Simulation summary

According to DFT-r2SCAN, SrSnF$_6$ [P312] (remark: without LO-TO splitting) has a highest-frequency Γ mode without LO–TO splitting of 589 cm⁻¹.
According to DFT-PBEsol, Sc$_4$AuIn$_3$ [P4/mmm] has a volume of 20.8 Å³/atom.
According to Stillinger-Weber (force field), Cd3Hg3Se2Te4 [Cm] (remark: without LO-TO splitting) has a highest-frequency Γ mode without LO–TO splitting of 235 cm⁻¹.
According to DFT-PBEsol, Ga$_4$AlInN$_4$SbP [Cm] has a volume of 15.1 Å³/atom.
At the PET-OMAD-S (machine-learned potential) level, Nb$_5$W$_3$ [P4/mmm] shows a bulk modulus B of 193 GPa.
At the DFT-PBEsol level, BeHg$_3$S$_2$Te$_2$ [R3m] shows a calculated band gap of 0.00 eV.
According to DFT-r2SCAN, orthorhombic NiGe [Pnma] (+0.8% biaxial strain in the (010) plane) has a lowest Γ-point phonon frequency excluding acoustic modes (imaginary reported as negative) of 106.0 cm⁻¹.
According to DFT-PBEsol, Ta$_4$Ti$_3$ [P6/mmm] has a density of electronic states g(E) within roughly 0.2 eV on either side of the Fermi level of 1.462 states/eV per atom, a Voigt–Reuss–Hill shear modulus of 25.30 GPa, a polycrystalline Young's modulus (Hill) of 72.11 GPa, a C$_{11}$ of 185.3 GPa, a C$_{12}$ of 129.0 GPa and a C$_{13}$ of 146.1 GPa.
According to PET-OMat-S (machine-learned potential), V2Mo3 [R-3m] has a lowest Γ-point phonon frequency excluding acoustic modes (imaginary reported as negative) of 201.1 cm⁻¹.
At the DFT-PBEsol level, Li$_2$PbO$_3$ [C2/c] shows a volume of 12.6 Å³/atom.
According to DFT-HSE06, hexagonal MnCoGe [P63/mmc] (+3% uniaxial strain along [11-20]) (remark: without LO-TO splitting) has a highest-frequency Γ mode without LO–TO splitting of 272 cm⁻¹.
According to DFT-r2SCAN, In$_4$Ga$_2$AsP$_3$Sb$_2$ [P1] has a density ρ of 5.175 g/cm^3, a mean NN distance of 2.499 Å, a unit cell dimension a of 7.342 Å, a unit cell dimension b of 7.348 Å, a lattice parameter c of 7.348 Å and an average nearest-neighbor distance around As (CN = 4) of 2.583 Å.